Simulation summary

clean W(110) vs. amorphous HfO2 with 6.7 OH/nm², initial uptake of MoO2Cl2 after the inhibitor butanal (100 Pa; a layer with a one-molecule gap in each cell wherever it stays), precursor at 10 Pa by transition-state theory on optB88-vdW//r2SCAN+rVV10 (no better than guessing on published processes) (remark: r2SCAN+rVV10 missed its lab check on sticking probabilities; first steps on ideal surfaces, not a film's selectivity; one patch of a glass that a learned potential made; this approach missed its lab check on selectivity; uptake on HfO2 is rough; uptake on W(110) may be too high) → decadic logarithm of the uptake rate ratio r(W(110))/r(HfO2) at 250 °C 0.0, decadic logarithm of the uptake rate ratio r(W(110))/r(HfO2) at 400 °C 0.0, decadic logarithm of the uptake rate ratio r(W(110))/r(HfO2) at 550 °C 0.1